Simulation summary

crystal  space group  method  maximum local magnetic moment [μB]  magnetisation μ_0M [T]  magnetic energy difference ΔE = E_other − E_FM (lowest-energy other order) [meV per magnetic atom]
CaCu₂V₂O₈  P2₁/c  r2SCAN+U  0.65  0.00  -3